Simulation summary

HSE06 (partly with r2SCAN force constants) + T-matrix and Boltzmann transport run on beta-Si3N4, vanadium at the Si position, charge -1, 2 unpaired electrons, no free-carrier scattering, 1e20 defects/cm³ (remark: the same calculation in r2SCAN missed its lab check on dopants that give free carriers; leaves out scattering by the defect's spin or reorientation; this method makes the pure crystal's conductivity far too high) finished: ⟨τph-def⁻¹⟩ at 2 THz (mass difference only) = 0.091 ns⁻¹, ⟨τph-def⁻¹⟩ at 3 THz (mass difference only) = 0.68 ns⁻¹, ⟨τph-def⁻¹⟩ at 4 THz (mass difference only) = 1.9 ns⁻¹, ⟨τph-def⁻¹⟩ at 6 THz (mass difference only) = 18 ns⁻¹, ⟨τph-def⁻¹⟩ at 8 THz (mass difference only) = 34 ns⁻¹, ⟨τph-def⁻¹⟩ at 12 THz (mass difference only) = 28 ns⁻¹
RPBE//rev-vdW-DF2 run on the reaction (CH3)3CNH2* → CH3C(CH2)(CH3)NH2* + H* on Mo(110) precovered with 3.6 PF3 per nm², 1.12 nm² cell (remark: any barrier to entering the layer is left out) finished: saddle-point energy with respect to the gaseous reactant = 0.55 eV
transition-state theory on r2SCAN+rVV10 run on single ruthenium adatom on ruthenium (0001) with a quarter-monolayer sulfur coverage (remark: not checked against measurements; functionals disagree on its spin; the added element's arrangement is assumed) finished: adatom hop rate per path along the easy diffusion direction at 25 °C = 97 s⁻¹, adatom hop rate per path along the easy diffusion direction at 100 °C = 12000 s⁻¹, adatom hop rate per path along the easy diffusion direction at 250 °C = 3.1e+06 s⁻¹, adatom hop rate per path along the easy diffusion direction at 400 °C = 6.7e+07 s⁻¹
PBE0-D3(BJ) run on gaseous CuCl(thf), thf: tetrahydrofuran finished: dipole moment μ = 9.43 D, HOMO eigenvalue = -6.47 eV, theoretical ΔE_HOMO-LUMO = 5.71 eV, E_ZPVE = 316.4 kJ mol⁻¹, molar entropy under standard conditions of pressure, 298 K = 395 J/(mol K), wavenumber of the strongest IR-active mode in the harmonic approximation = 949 cm^-1